Simulation summary

When Br trapped at a vacancy of C in WC [P-6m2] (Br next to 6 W and 8 C) is calculated with r2SCAN+rVV10 on rescaled r2SCAN geometries (remark: not checked against measurements; the small cell strains the interstitial, raising its energy), the interstitial Br–vacancy binding energy without zero-point correction (positive = attractive) is 7.68 eV and the Br–vacancy binding energy (relative to interstitial Br, positive for attraction, with r2SCAN ZPE correction) is 7.68 eV.

We ran r2SCAN+rVV10 on rescaled r2SCAN geometries on Br at a vacancy trap on the Al sublattice of Al₃Sc [#221] (Br next to 4 Sc and 8 Al) (remark: not checked against measurements) and found that its interstitial Br–vacancy binding energy without zero-point correction (positive = attractive) is 3.79 eV and its Br–vacancy binding energy (relative to interstitial Br, positive for attraction, with r2SCAN ZPE correction) is 3.79 eV.

We ran r2SCAN meta-GGA on the Br–vacancy complex in Pd [#225] (Br next to 12 Pd) (remark: not checked against measurements; run without spin, though r2SCAN would give the crystal moments; the small cell strains the interstitial, raising its energy) and found that its interstitial Br–vacancy binding energy without zero-point correction (positive = attractive) is 3.96 eV and its vacancy trapping energy of interstitial bromine with zero-point correction (positive when trapping is favorable) is 4.00 eV.

We ran PBEsol on rescaled r2SCAN geometries on Br at a vacancy trap on the Mo sublattice of Mo₃Si [#223] (Br next to 6 Mo and 3 Si) (remark: not checked against measurements; the small cell strains the interstitial, raising its energy) and found that its interstitial Br–vacancy binding energy without zero-point correction (positive = attractive) is 7.41 eV and its Br–vacancy binding energy (relative to interstitial Br, positive for attraction, with r2SCAN ZPE correction) is 7.43 eV.